Simulation summary

According to r²SCAN, a neutral Br vacancy defect in KNaTeBr₆ (P312) (cell size N_atoms = 27) has a mean outward shift of the defect site's first shell of neighbours of 0.126 Å and a largest shift of a host atom of 0.420 Å.

At the r²SCAN level, In₂NP (P3m1) shows a lattice constant a of 3.851 Å and a lattice constant c of 19.00 Å.

At the r²SCAN level, neutral antisite Zn on the Te sublattice (site 4 of 8) in ordered Hg₀.₆₂₅Zn₀.₃₇₅Te (P1) (cell size N_atoms = 32) shows a mean outward shift of the defect site's first shell of neighbours of -0.002 Å and a largest shift of a host atom of 0.593 Å.

At the rMS-RPBEl level, the CoPdNi₂ (1 0 0) surface (I4̄m2) (film thickness 8.9 Å) (remark: doubtful: it includes the strain energy of another functional's geometry) shows a surface energy of 2.0 J/m².

At the MVS level, AlGaTe2 (Cm) shows a calculated band gap of 1.5 eV.

At the HSE level, the (110) surface of ZrIrCoZn (F-43m) (10.8 Å film) shows a density of states within about 0.2 eV of the Fermi level of 0.499 states/eV per atom.

At the mBEEF level, Rb₂WClI₄Br (I4mm) (remark: doubtful: the cell and its end members may not have kept one structure) shows an energy of mixing from Rb2WClBr5 and Rb2WClI5 in the I4mm structure of -6.648 meV/atom.

At the PET-OMAD-S (machine-learned potential) level, the Hf₂CSe (112̄0) surface (R3m) (film thickness 10.1 Å) shows a surface energy of 2.1 J/m².

According to GGA-PBEsol, neutral antisite Pd on the Ag sublattice in La₂Pd₃AgP₄ (P4̄m2) (cell size N_atoms = 40) has a density of states within about 0.4 eV of the Fermi level of 0.333 states/eV per atom.

At the HISS level, the (010) surface of BaSbAs (P21/m) (10.7 Å film) (remark: doubtful) shows a density of states within about 0.2 eV of the Fermi level of 0.409 states/eV per atom.

At the HSE level, an Al atom occupying a B lattice site (next to 2 N) in B₅N₂P₂As (I4̄m2) (1 of 25 replaced) shows a calculated widest gap near the Fermi level of 0.475 eV and a calculated gap between filled and empty levels of 0.475 eV.

At the r2SCAN+SOC level, a neutral Al interstitial in La2Ir3CuAl4 (C222) (30-atom cell, from the pure elements) (remark: doubtful: it includes the strain energy of another functional's geometry) shows a formation energy of 1.4 eV.